Calculated properties

Crystal & Symmetry & Case & Theory & Remark & Result \\
\hline
CaPt2B2C & I4/mmm & - & r²SCAN & - & crystal density 9.935 g/cc; avg. NN distance r_NN 1.933 Å; lattice parameter a 3.825 Å; lattice parameter c 10.60 Å; average distance from the Ca site to its 4 nearest neighbors 2.705 Å \\
LaTiAlGe2 & I-4m2 & - & PBEsol & - & theoretical E_gap 0.00 eV \\
Zr6Al2GaC3 & C2/m & - & HSE06 & without LO-TO splitting & highest-frequency Γ mode without LO–TO splitting 604 1/cm \\
HgBe3S2Se2 & Pmm2 & ε_biax = +1.6% in the (001) plane & r²SCAN & - & lowest optical phonon frequency at Γ (imaginary shown as negative) 31.52 1/cm; relative permittivity ε_r (electronic contribution, averaged over directions) 6.236; mean long-wavelength refractive index 2.497 \\
Mg2RhAl2In & C2/m & - & rev-vdW-DF2 & - & mean atomic volume 18.2 Å³ per atom \\
CaRh2TlSn & I4mm & at 5 GPa & PBEsol & - & lowest optical phonon frequency at Γ (imaginary shown as negative) 61.98 1/cm \\
MgScTa & I4mm & lattice parameters set to MgScZr values & HSE06 & - & theoretical E_gap 0.00 eV \\
VFeO3 & R3c & - & LDA & doubtful: it includes the strain energy of another functional's geometry & heat of formation -2.08 eV atom⁻¹ \\
Nb2Pd3 & Immm & - & r²SCAN & - & mean atomic volume 15.9 Å³ per atom \\
LiGeP2 & I-42d & - & HSE06 & - & theoretical E_gap 0.00 eV \\
Mg5ZnTe6 & P-31m & - & SG4 & - & lowest optical phonon frequency at Γ (imaginary shown as negative) 42.28 1/cm \\
AuAlS2 & P63/mmc & - & PET-OMat-S (machine-learned potential) & - & mean atomic volume 19.9 Å³ per atom \\